DFT results

Compound & Space group & System & Theory & Remark & Result & measured \\
\hline
NbBe$_{2}$C$_{2}$ (niobium beryllium carbide) & No. 194 & spin-orbit: if heavy & linear response in r²SCAN & - & dimensionless e-ph coupling constant 1.22 & - \\
Ga$_{3}$Si$_{6}$P$_{3}$N$_{16}$ (010) & No. 1 & - & r²SCAN & may be polar & specific surface energy 2.4 J m-2 & - \\
Ga$_{2}$ZnGeN$_{4}$ & No. 111 & - & Slack's formula on r²SCAN's elastic constants & - & Slack-model lattice thermal conductivity κ$_{L}$ at 300 K 23.0 W/m·K & - \\
MgSi7C7 & P3m1 & - & PBEsol & - & atomic volume 11 Å³/atom & - \\
delafossite ScAgO$_{2}$ & No. 166 & - & r²SCAN+rVV10 & - & bulk modulus K 141 GPa & - \\
V$_{3}$Mn$_{3}$Si$_{2}$ (vanadium manganese silicide) & No. 155 & - & r²SCAN & - & magnetic moment 0.3 μB per atom & - \\
CdRb$_{2}$GeTe$_{4}$ & No. 121 & temperature: 300 & r²SCAN & - & phonon thermal conductivity κ$_{ph}$ in the direction where it is highest, from the Boltzmann equation with r2SCAN at 300 K 1.25 W/m·K; direction-averaged phonon thermal conductivity of the isotopically pure crystal at 300 K from the Boltzmann transport equation with r2SCAN 0.77 W/m·K; relative weight of four-phonon processes in the scattering of heat-conducting phonons at 300 K (r2SCAN Boltzmann transport) 12.4 %; Λ$_{50}$ at 300 K (phonon BTE, r2SCAN) 11.8 nm; a-axis lattice thermal conductivity at 300 K (r2SCAN, phonon BTE) 0.52 W/m·K; component of the lattice thermal conductivity tensor along b at 300 K (DFT-r2SCAN, BTE) 0.52 W/m·K & - \\
CdPo & F-43m & - & r²SCAN+rVV10 & - & theoretical density 7.08 g/cm3; signed distance to the hull of all other phases (positive above) -179 meV/atom; atomization energy per atom 2.19 eV atom⁻¹ & density = 7.2 g/cm³ (sphalerite) \\